Calculated properties

formula & symmetry & functional & remark & lowest plasmon energy (best-conducting or mean polarization) [eV] \\
\hline
Ti2Zn3Al3 & Pmmm & r2SCAN+rVV10, for the best-conducting or the mean polarisation & above a zero of ε1 at 0.99 eV that is too damped to count & 15.97 \\
Sc12Ni6Bi & Im-3 & r2SCAN, for the best-conducting or the mean polarisation & above a zero of ε1 at 0.36 eV that is too damped to count & 13.58 \\
Ag5Si2 & Cmcm & r2SCAN, for the best-conducting or the mean polarisation & above a zero of ε1 at 8.21 eV that is too damped to count & 11.94 \\
Sc2SbSe & Pmmn & r2SCAN, for the best-conducting or the mean polarisation & above a zero of ε1 at 0.95 eV that is too damped to count & 17.20 \\
Bi3Ca3Pd2 & Cmcm, #63 & r2SCAN, for the best-conducting or the mean polarisation & above a zero of ε1 at 1.12 eV that is too damped to count & 12.41 \\
Os2TaTm & P4/mmm, #123 & r2SCAN, for the best-conducting or the mean polarisation & above a zero of ε1 at 0.75 eV that is too damped to count & 15.59 \\
Hf4MgN5 & I4/m, #87 & r2SCAN, for the best-conducting or the mean polarisation & - & 3.04 \\
LaSn2Tl & P4/mmm, #123 & r2SCAN+rVV10, for the best-conducting or the mean polarisation & - & 11.97 \\
Al7Co2Fe2 & I4/mmm, #139 & r2SCAN, for the best-conducting or the mean polarisation & above a zero of ε1 at 0.48 eV that is too damped to count & 19.52 \\
MnSn4Ti & P6_222, #180 & r2SCAN, for the best-conducting or the mean polarisation & - & 14.78 \\
LiSn4Te7 & P-3m1, #164 & r2SCAN+rVV10, for the best-conducting or the mean polarisation & above a zero of ε1 at 0.92 eV that is too damped to count & 15.69 \\
Ga2Mg5 & Ibam, #72 & r2SCAN, for the best-conducting or the mean polarisation & above a zero of ε1 at 0.96 eV that is too damped to count & 12.50 \\
Hf2SnN MAX phase & P63/mmc & r2SCAN, for the best-conducting or the mean polarisation & above a zero of ε1 at 1.99 eV that is too damped to count & 16.59 \\
Bi5MnNd3 & P6_3/mcm, #193 & r2SCAN+rVV10, for the best-conducting or the mean polarisation & above a zero of ε1 at 2.16 eV that is too damped to count & 14.47 \\
Bi6In2Sr5 & Pbam, #55 & r2SCAN, for the best-conducting or the mean polarisation & above a zero of ε1 at 0.45 eV that is too damped to count & 11.21 \\
HfSb & Cmcm, #63 & r2SCAN, for the best-conducting or the mean polarisation & above a zero of ε1 at 0.38 eV that is too damped to count & 17.78 \\